| Compound | Symmetry | System | Method | Remark | Lattice thermal conductivity reduction at 300 K [%] | Increase in thermal resistivity at 300 K [m K/kW] |
|---|---|---|---|---|---|---|
| 3C-carborundum | F-43m, #216 | barium replacing silicon (Ba(Si)), charge +2, 4 unpaired electrons, no free-carrier scattering, 1e20 defects/cm³ | PBEsol (partly with r2SCAN force constants) + T-matrix and Boltzmann transport | the same calculation in r2SCAN missed its lab check on dopants that give free carriers; the defect's scattering is probably a little low; leaves out scattering by the defect's spin or reorientation; may not be converged in the phonon mesh | 68 | 4.5 |
| IGZO | R3m, #160 | antimony replacing zinc (Sb(Zn)), ordered model, charge +3, no free-carrier scattering, 1e20 defects/cm³, averaged over directions | PBEsol (partly with r2SCAN force constants) + T-matrix and Boltzmann transport | the same calculation in r2SCAN missed its lab check on dopants that give free carriers; the defect's scattering is probably a little low; the real, disordered material conducts heat much less well; probably a little high, from the phonon mesh | 25 | 14 |
| α-Al2O3 | R-3c | P on Al's site, charge -2, P relaxed off the site, no free-carrier scattering, 1e20 defects/cm³, averaged over directions | PBEsol (partly with r2SCAN force constants) + T-matrix and Boltzmann transport | the same calculation in r2SCAN missed its lab check on dopants that give free carriers; the defect's scattering is probably a little low | 30 | 12 |
| carbon | Fd-3m, #227 | magnesium in an interstitial position (Mg(i)), neutral, 1e20 defects/cm³ | HSE06 (partly with r2SCAN force constants) + T-matrix and Boltzmann transport | the same calculation in r2SCAN missed its lab check; from a small supercell, whose images affect the defect strongly | 78 | 1.3 |
| w-aluminium nitride | - | manganese replacing aluminum (Mn(Al)), charge -1, 5 unpaired electrons, no free-carrier scattering, 1e20 defects/cm³, averaged over directions | r2SCAN + T-matrix and Boltzmann transport | this method missed its lab check on dopants that give free carriers; the defect's scattering is probably a little low; leaves out scattering by the defect's spin or reorientation | 50 | 2.9 |
| zinc-blende gallium monoarsenide | - | oxygen replacing arsenic (O(As)), charge +1, no free-carrier scattering, 1e20 defects/cm³ | r2SCAN + T-matrix and Boltzmann transport | this method missed its lab check on dopants that give free carriers; the defect's scattering is probably a little low | 50 | 23 |
| wurtzite GaN | P63mc | Pt on Ga's site, neutral, 3 unpaired electrons, 1e20 defects/cm³, averaged over directions | PBEsol (partly with r2SCAN force constants) + T-matrix and Boltzmann transport | the same calculation in r2SCAN missed its lab check; leaves out scattering by the defect's spin or reorientation | 60 | 6.8 |